Computed values

According to DFT (r2SCAN), BaPd2P2 (#123) has a formation energy per atom of -0.90 eV atom⁻¹.
According to DFT (r2SCAN), TaNiPt2 (#139) has a bulk modulus B of 276 GPa.
At the the RPA on the bulk modulus (on r2SCAN's orbitals) level, TaVP (Pnma) shows a B_RPA of 231 GPa.
At the r2SCAN+U level, 1T-Li2MnO2 shows a shear elastic modulus of 64 GPa and an E of 163 GPa.